Simulation summary

monoclinic MoWS4 (space group Pc, No. 7) by rev-vdW-DF2 -> hole mass (harmonic mean over directions) 0.722 m_e